Computed values

hexagonal As1 B1 (P63/mmc)
functional: r²SCAN
remark: doubtful: it includes the strain energy of another functional's geometry
ΔEf: 0.3 eV per atom

orthorhombic In2 S1 Se1 (Pmn21)
functional: PET-OMat-S (machine-learned potential)
remark: doubtful: it relaxed to a cell whose proportions differ from the given one's by over 8%
ΔEf: -0.5 eV per atom

Fe2Co3PtNi2 (Fmm2)
functional: GGA-PBEsol
ΔEf: 0.0 eV per atom

orthorhombic Al2 As1 Ga2 P3 (Amm2)
functional: PET-OMat-S (machine-learned potential)
ΔEf: -0.5 eV per atom

In2Ga2As3N (Pm)
functional: PET-MAD-S 1.6 (machine-learned potential)
ΔEf: -0.3 eV per atom

monoclinic Mo4 S5 Se2 Te1 (Pm)
functional: PET-MAD-S 1.6+D3(BJ) (machine-learned potential)
ΔEf: -0.9 eV per atom

YSc2In2N5 (Immm)
functional: GGA-PBEsol
ΔEf: -1.1 eV per atom

Cs3K2Cl5 (P4/mmm)
functional: BLYP
remark: doubtful: it includes the strain energy of another functional's geometry
ΔEf: -2.1 eV per atom